compound	space group	method	remark	ΔE_f [eV per atom]
BaO3Sr2	Immm, orthorhombic	MS0	-	-2.66
Ag2CoRhTe8	C2/m, monoclinic	AM05	-	-0.17
MoS7SeSn3	P3m1, trigonal	r2SCAN+rVV10	-	-0.55
Ru3Sc2Ta	P4/mmm, tetragonal	PET-MAD-S 1.6 (machine-learned potential)	-	-0.68
Sc4Ru	I4/m	r2SCAN+SOC	doubtful: it includes the strain energy of another functional's geometry	-0.31
Ir2Si	Fm-3m, cubic	r2SCAN+rVV10	-	-0.50
S4SnTe	P2/m, monoclinic	rVV10	-	-0.26
Al5N2P3	Imm2, orthorhombic	WC	-	-0.84
C4KN4Na3	Fmm2, orthorhombic	vdW-DF3-opt1	-	-0.27
MnNbRu2	P4/mmm, tetragonal	PBEsol	-	-0.12
Zr4Nb4SiGe3	I4mm	HSE06	-	-0.83
AlGa2InP4	I-4, tetragonal	r2SCAN	-	-0.53